| Formula | Symmetry | System | Theory | Remark | Result | experiment |
|---|---|---|---|---|---|---|
| monoclinic PdTe5 | C2/m, No. 12 | (001) in-plane biaxial strain of -1% | PET-OMat-S (machine-learned potential) | - | average volume per atom 29.2 A^3/atom | - |
| orthorhombic Li3La3Pd2PtSi3 | Imm2, No. 44 | - | PBEsol | - | E_f -0.64 eV per atom | - |
| tetragonal FeCoAl | I4mm, No. 107 | - | PBEsol | - | Ku 1.375 MJ/m³; orbital magnetic moment of the most magnetic element 0.045 μ_B; isotropic Poisson ratio (VRH) 0.281; vL (polycrystal) 6.383 km/s; polycrystalline transverse sound velocity 3.525 km/s; Debye temperature from elastic constants 519.7 K | - |
| cubic vanadium dioxide (VO2) | Pa-3, No. 205 | - | r2SCAN | - | density ρ 5.054 g cm⁻³; average nearest-neighbor distance ⟨dNN⟩ 1.953 Å; length of lattice vector a 4.777 Å; mean distance d_avg of the 6 nearest atoms from the V site 1.953 Å | VO2 (P21/c): density = 4.654 g/cm³ |
| monoclinic AgGa3AsPSe2 | P2, No. 3 | ordered P2 structure | PET-OMAD-S (machine-learned potential) | - | Hill shear modulus 28.06 GPa; Young's modulus E in the Hill approximation 73.34 GPa; frequency of the highest optical mode at Γ in the computed cell 358.7 1/cm; ΔE relative to the Pmm2 configuration -1.870 meV atom⁻¹; isotropic Poisson ratio (VRH) 0.307; vL (polycrystal) 4.363 km/s | - |
| orthorhombic MnCoNi6 | Pmm2, No. 25 | -0.75% [001] uniaxial strain | MEAM (force field) | - | strain-induced change in total energy 0.459 meV atom⁻¹; longitudinal stress in uniaxial tension (+) or compression (−) -1.765 GPa | - |
| rhombohedral MnRuRhGa | R3m, No. 160 | 6 GPa | PBEsol+DMFT | - | highest long-lived on-site d-electron moment in the paramagnetic (PM) phase 3.291 μ_B; highest instantaneous on-site magnetic moment of the d electrons 3.520 μ_B | - |
| hexagonal CsGeSb | P6_3mc, No. 186 | - | TPSS | - | E_f -0.26 eV per atom | - |
| tetragonal Pb3MgS4 | P4/mmm, No. 123 | - | HSE06 | - | calculated band gap 0.83 eV | - |
| LiNb13O33 | C2/m | +2.25% shear strain between [100] and [010] | HSE06 | doubtful: the cells may differ in a second way, such as a distortion that only some of them made, so their differences needn't come from the stated change | calculated band gap 3.34 eV | - |
| Sc3Co4Cu | R-3m | - | SevenNet-0 (machine-learned potential) | - | elastic modulus C44 40.76 GPa; isotropic Poisson ratio (VRH) 0.383; vL (polycrystal) 5.972 km/s; polycrystalline transverse sound velocity 2.602 km/s; Debye temperature from elastic constants 361.6 K | - |
| tetragonal KAlSe2 | I4/mcm, No. 140 | - | HSE06 | - | calculated Eg (direct) 3.970 eV; median of the energy distribution of optical transitions 7.242 eV | - |
| hexagonal TiPt2CoGe2 | P-6m2, No. 187 | 3 GPa | HSE06 | - | calculated band gap 0.00 eV | - |
| trigonal V4TiSSe9 | P3m1, No. 156 | - | r²SCAN+rVV10 | doubtful: the result may have an error that comes from the set-up or the analysis | elastic modulus C11 88.65 GPa; elastic modulus C12 59.09 GPa; elastic modulus C44 -136.9 GPa | - |
| triclinic C6Al2Cl10N2S4 | P-1, No. 2 | - | r²SCAN+rVV10 | doubtful | electron effective mass m* 2.01 m_e | - |
| tetragonal Ag9Pd | P4/m, No. 83 | - | r2SCAN | - | density ρ 10.51 g cm⁻³; average nearest-neighbor distance ⟨dNN⟩ 2.857 Å; mean distance d_avg of the 12 nearest atoms from the Pd site 2.872 Å | - |
| orthorhombic CaCoIn | Pnma, No. 62 | - | PBEsol | - | E_f -0.05 eV per atom | - |
| rhombohedral KMg4Bi3 | R-3m, No. 166 | - | PBEsol | - | average volume per atom 31.7 A^3/atom | - |
| Ti5Co6Cu | Immm | +3% uniaxial strain along [001], other dimensions held | r2SCAN | - | density of states within about 0.4 eV of the Fermi energy 0.898 states/eV per atom; strain-induced change in total energy 9.241 meV atom⁻¹; longitudinal stress in uniaxial tension (+) or compression (−) 7.518 GPa | - |
| hexagonal YInCO | P6_3mc, No. 186 | - | r2SCAN | - | E_f -1.37 eV per atom | - |
| Pd2Ni13 | P-1 | on the lattice of Pd2Cu13 | PBEsol | - | density of states within about 0.4 eV of the Fermi energy 1.570 states/eV per atom; spin polarization P close to the Fermi level -69.10 %; highest spin moment of any atom 0.715 μ_B | - |
| monoclinic IrNi5 | C2/m, No. 12 | +1.6% [001] uniaxial strain, lateral dimensions fixed | PBEsol | - | magnetic moment per atom 0.53 μ_B/atom | - |
| trigonal Pb5CdSe3Te3 | P3m1, No. 156 | (11-20) in-plane biaxial strain of -3% | HSE06 | - | calculated Eg (direct) 0.879 eV; directional harmonic mean hole mass ⟨1/mh*⟩⁻¹ 0.215 m_e; strain-induced change in total energy 13.42 meV atom⁻¹; average of the two in-plane principal stresses (tension taken as positive) -2.509 GPa | - |
| Ag2TeI6 | R-3 | - | optB88-vdW | - | elastic modulus C13 11.47 GPa; elastic modulus C33 21.16 GPa; elastic modulus C44 6.48 GPa; isotropic Poisson ratio (VRH) 0.317 | - |